Calculated properties

1. ordered Mg0.25Hg0.75Se(210) surface in P-43m, No. 215: r²SCAN+rVV10 surface energy 0.37 J/m2
2. NbW5B3 in Ima2, (510) surface: r²SCAN+rVV10 surface energy 3.79 J/m2
3. Ti3Ru3AsP2(10-11) surface in P-62m, No. 189: r²SCAN+rVV10 surface energy 2.07 J/m2
4. GdYH2O2(111) surface in I-42d, No. 122: r²SCAN (remark: may be polar) surface energy 1.27 J/m2
5. La2NiP2(11-28) surface in P6_3/mmc, No. 194, spin-restricted: r²SCAN surface energy 1.09 J/m2
6. Ba2TiO4(100) surface in Fmm2, No. 42: PBEsol surface energy 0.41 J/m2
7. KGa5SnP6(11-22) surface in P3m1, No. 156: r²SCAN (remark: may be polar) surface energy 0.82 J/m2
8. MgRhIn(105) surface in I4mm, No. 107: r²SCAN surface energy 0.99 J/m2
9. Nd2AlTiO5N(12-1) surface in P2_1/m, No. 11: r²SCAN+rVV10 surface energy 1.76 J/m2
10. BaZn2Sb2(201) surface in Pnma, No. 62: r²SCAN+rVV10 surface energy 0.66 J/m2
11. AgCu2Sc3TeSe5(0001) surface in P31m, No. 157: r²SCAN (remark: may be polar) surface energy 0.35 J/m2
12. Zr6ReOs2(110) surface in I4/mcm, No. 140: r²SCAN surface energy 1.93 J/m2
13. ScNi2B2C(111) surface in P4/mmm, No. 123, spin-restricted: r²SCAN surface energy 1.73 J/m2
14. ordered W0.5Mo0.5Tc(211) surface in Fm-3m, No. 225: r²SCAN surface energy 2.96 J/m2
15. Al6WO12(0001) surface in R-3, No. 148: r²SCAN surface energy 0.59 J/m2
16. AgTaO3(10-11) surface in R-3c, No. 167: r²SCAN (remark: may be polar) surface energy 1.36 J/m2
17. B4O5N3H7(011) surface in P2_1, No. 4: r²SCAN+rVV10 surface energy 0.17 J/m2
18. Mg2GaSbN4(110) surface in I-42m, No. 121: r²SCAN (remark: may be polar) surface energy 2.02 J/m2
19. DyTa7O19(10-12) surface in P-6c2, No. 188: r²SCAN surface energy 1.28 J/m2
20. RuPt5 in P4/mmm, (001) surface: r²SCAN surface energy 2.00 J/m2
21. SnGeSb2Te2(0001) surface in P3m1, No. 156: r²SCAN+rVV10 surface energy 0.23 J/m2
22. TaWSi4(001) surface in P4/mmm, No. 123: r²SCAN surface energy 2.44 J/m2
23. calcium-ferrite-type CaGa2O4(101) surface in Pnma, No. 62: r²SCAN surface energy 1.37 J/m2
24. B3O2F5(010) surface in Cc, No. 9: r²SCAN surface energy 0.03 J/m2
25. CaTa3ON5(010) surface in Ama2, No. 40: r²SCAN surface energy 1.94 J/m2
26. K2NaTeSe2Cl in Amm2, (102) surface: r²SCAN+rVV10 (remark: may be polar) surface energy 0.31 J/m2
27. Sc3AsSe3(110) surface in I4_132, No. 214: r²SCAN+rVV10 surface energy 0.84 J/m2
28. Sc2Ge2O7 in P43212, (001) surface: r²SCAN+rVV10 (remark: may be polar) surface energy 1.79 J/m2
29. TiTa2(01-12) surface in P-3m1, No. 164: r²SCAN+rVV10 surface energy 2.78 J/m2
30. Hf4C3S(0001) surface in P6_3/mmc, No. 194: r²SCAN surface energy 1.42 J/m2
31. Cs2KTlF6(100) surface in Fm-3m, No. 225: r²SCAN+rVV10 surface energy 0.42 J/m2
32. Sr8MnGe(10-14) surface in R3m, No. 160: r²SCAN surface energy 0.49 J/m2